First-principles data

At the r2SCAN+rVV10 level, a Cl atom (bonded to Ti of the surface; one of 2 alike) of the adsorbed product of the step HfCl3* → HfCl2* + Cl* (earlier: HfCl4 dissociates at its bond to Cl) on pristine anatase TiO₂(101) (surface concentration Γ = 0.86 nm⁻²) (remark: the product may have lower forms) shows a bond length Cl-Ti (to the surface) of 2.22 Å and a height above the adsorbate-free surface's top heavy atom of 1.6 Å. At the r2SCAN+rVV10 level, a Cl atom (bonded to Ti of the surface) of the adsorbed product of the step MoCl5 → MoCl4* + Cl* on bare TiN(100) (coverage 0.86 per nm²) (remark: the product may have lower forms) shows a bond length Cl-Ti (to the surface) of 2.32 Å and a height above the adsorbate-free surface's top heavy atom of 2.4 Å. At the r2SCAN+rVV10 level, a Cl atom (bonded to Ti of the surface) of reacted SiCl4 (split into Cl3Si (on Si and Ti) and Cl (on Ti)) on bare C54-TiSi2(001) (coverage 0.64 per nm²) (remark: the thin slab distorts; the surface is metastable, as it has a lower form; other products may be lower) shows a bond length Cl-Ti (to the surface) of 2.27 Å and a height above the adsorbate-free surface's top heavy atom of 2.4 Å. According to r2SCAN+rVV10, a Cl atom (in Cl3Ti; bonded to Ti, and to Hf of the surface) of reacted TiCl4 (split into Cl3Ti (on Hf and O) and Cl (on Hf)) on clean (001)-oriented monoclinic HfO₂ surface (surface concentration Γ = 0.95 nm⁻²) (remark: the surface is metastable, as it has a lower form; other products may be lower) has a bond length Cl-Ti of 2.32 Å, a bond length Cl-Hf (to the surface) of 2.80 Å and a height above the adsorbate-free surface's top heavy atom of 1.5 Å. At the r2SCAN+rVV10 level, a Cl atom (bonded to Ti, and to In of the surface) of intact adsorbed TiCl4 on bare non-crystalline InGaZnO₄ (surface concentration Γ = 0.86 nm⁻²) (remark: one small patch, and a learned potential made the glass) shows a bond length Cl-Ti of 2.54 Å, a bond length Cl-In (to the surface) of 2.54 Å and a height above the adsorbate-free surface's top heavy atom of 0.4 Å.